DFT-r2SCAN run on low-density amorphous structure of InGaZnO₄ at 4.75 grams per cubic centimetre, O atom (bonded to 2 In and 1 Zn; 3.27 Å from the defect) at interstitial H (charge +1; as a hydroxyl; nearest metals Ga at 2.4 Å, In at 2.7 Å, Zn at 2.9 Å, In at 2.9 Å and Zn at 3.2 Å) (remark: such values missed their lab check; a learned potential made the glass; the sign means little, as η is near 1) finished: ¹⁷O C_Q = -5.06 MHz, quadrupole asymmetry parameter η = 0.95